Computed values

crystal  system  functional  remark  oxygen-17 isotropic hyperfine coupling (HFC) [MHz]  principal value of A(¹⁷O) with the smallest magnitude [MHz]  ¹⁷O HFC tensor principal value of intermediate magnitude [MHz]  largest-magnitude principal value of the ¹⁷O hyperfine tensor [MHz]
low-density a-InGaZnO$_{4}$ (ρ = 5.24 g/cm³)  O atom (neighbours Zn at 1.90 Å (which has 4 O), In at 2.02 Å (4 O), In at 2.18 Å (6 O); 2.43 Å from the defect) at interstitial H (charge 0; as H on metal; nearest metals Zn at 1.8 Å, In at 2.4 Å, Zn at 2.6 Å, In at 2.7 Å and Zn at 2.8 Å)  r2SCAN  a learned potential made the glass; the structure isn't a minimum in HSE06; this form is never the stable one in HSE06  -23.3  5.4  5.7  -81.2